Simulation summary

With HSE06 ΔSCF on r2SCAN+rVV10 geometries, we obtain for a surface N atom (bonded to 2 Si, and to Si of the adsorbate; 0.2 Å below the adsorbate-free surface's top heavy atom; one of 2 alike) beside reacted trisilylamine (split into H6NSi3 (on N and Si) and 3 × H (on Si)) on bare β-Si3N4(0001) (coverage 0.67 per nm²) (remark: its lab check passed, but had no case like this; the surface is metastable, as it has a lower form; other products may be lower) a core-level N 1s binding energy (from the vacuum level of the adsorbate-free surface, calibrated to one measured line) of 403.96 eV and a core-level N 1s binding-energy shift (relative to the substrate's own line) of 1.30 eV. With ωB97X-D3(BJ), we obtain for the reaction of Hf(CH3O)3I with HI to form Hf(CH3O)2I2 and CH3OH in the gas phase a Hf-O distance (reacting bond in the first reactant) of 1.91 Å, a Hf-O Mayer bond order (reacting bond in the first reactant) of 1.06, a Hirshfeld charge on the Hf in the first reactant of 0.77 e, a H-I distance (reacting bond in the second reactant) of 1.61 Å and a H-I Mayer bond order (reacting bond in the second reactant) of 0.99. With DFT-PBEsol, we obtain for the band of the La-O stretch of O bonded to La and Mo (mixed with the antisymmetric La-O stretch of O bonded to three La and Mo; the lower in wavenumber of 2 such; 2 modes per cell) at the reacting site after the step MoO2Cl2 → MoO2Cl* + Cl* on bare hexagonal La2O3(0001) (1.2 nm² cell) (remark: such values missed their lab check in r2SCAN+rVV10; the product may have lower forms) a harmonic wavenumber (intensity-weighted mean) of 326 cm-1. With ωB97M-V/SMD//B3LYP-D4, we obtain for rupture of the Al–O linkage of Al(OH)2(H2O)-OAl(OH)2(H2O) (a molecular model of Al2O3) in water on attack by HO2⁻ (whose O–O linkage stays intact) (3 additional explicit water molecules, 1 M etchant, pathway in which the metal first binds the incoming group) (remark: this method missed its lab check; the change with temperature is unreliable; the metal has fewer neighbors than in many solids, so may react far more easily than its film; the metal may hold too few waters; ωB97M-V's barriers on metals are below measured ones; forms with a further bridge, which can be much lower, were left out) a Gibbs energy barrier at 80 °C (largest rise from the reactants or any minimum reached first) of 42.5 kJ/mol and a log10 of the Eyring rate per bond in s⁻¹ (80 °C, 1 mol/L of etchant) of 6.6.